Calculated properties

Crystal	Case	Method	Remark	Result
the reaction Pt(CH2CHCH2)2* → Pt(CH2CHCH2)* + CH2CHCH2* on Si-terminated PtSi(011) (axes b < a < c)	-	rev-vdW-DF2	-	Pt-C distance in the transition state (breaking bond) 3.05 Å; magnitude of the transition state's imaginary frequency (rigid slab) 87 cm-1; net Bader charge on the adsorbate in the transition state -1.53 e; zero-point correction to the forward barrier -0.04 eV
amorphous SiO2 with 4.1 OH per nm²	Si atom (bonded to 2 Cl, and to O of the surface) of intact adsorbed SiCl2, coverage 0.69 per nm²	HSE06 ΔSCF on r2SCAN+rVV10 geometries	its lab check passed, but had no case like this; one small patch, and a learned potential made the glass; the surface is metastable, as it has a lower form; at best metastable, as a reacted form is lower	core-level Si 2p3/2 binding energy (from the vacuum level of the adsorbate-free surface, calibrated to one measured line) 108.00 eV; core-level Si 2p3/2 binding-energy shift (relative to the substrate's own line) -0.91 eV
the gas-phase dissociative ionization e⁻ + AsO2(OH) → AsO(OH) + O⁺ + 2 e⁻	-	PBE0-D3(BJ)//ωB97X-D3(BJ)	not checked against measurements	thermochemical threshold energy at 0 K 16.64 eV
a-InGaZnO4 (low density, 5.24 g/cc)	O atom (bonded to 2 In and 1 Ga; to 3 In and 1 Ga without the defect; 3.40 Å from the defect) at an O vacancy (charge +2; the missing O was bonded to 1 In, 2 Ga and 1 Zn; nearest metals Ga at 1.9 Å, Ga at 2.0 Å, Zn at 2.1 Å, In at 2.5 Å and Zn at 3.7 Å)	HSE06 on r2SCAN geometries	such values missed their lab check; a learned potential made the glass; includes a lasting rearrangement of the glass	quadrupole coupling C_Q of ¹⁷O 5.32 MHz
W	diffusion of the Cu_W-V_W complex, path: the lowest for long-range travel	r2SCAN meta-GGA	the same calculation in PBEsol missed its lab check	migration volume (positive if pressure raises the barrier) 0.1 Å³; slope of the migration barrier with tensile biaxial strain in the (110) plane (minimum over orientations) -60 meV/%; slope of the migration barrier with tensile biaxial strain in the (110) plane (maximum over orientations) 47 meV/%; slope of the migration barrier with tensile strain under uniaxial stress along [100] (minimum over orientations) -12 meV/%; slope of the migration barrier with tensile strain under uniaxial stress along [100] (maximum over orientations) 4 meV/%
interstitial O in a stack of monoclinic HfO2(010) sandwiched between W(110) electrodes	2.5 angstrom beneath interface no. 1 within the electrode, 9.4×10¹³ per square centimetre	r2SCAN meta-GGA	one site in one model; not checked against measurements	formation energy at the electrode's Fermi level (against O2 molecules) 0.29 eV
gaseous Ta(NtBu)H2	name: (tert-butylimido)dihydridotantalum	B2GP-PLYP-D3(BJ)//ωB97X-D3(BJ)	not checked against measurements; a ground state's spin is unsure	adiabatic electron affinity 0.68 eV; anion vertical detachment energy 0.98 eV
CH3O(a) → HCHO(a) + H(a) on the Ru(0001) facet	-	rev-vdW-DF2	this method missed its lab check	activation barrier from the adsorbed reactant 0.71 eV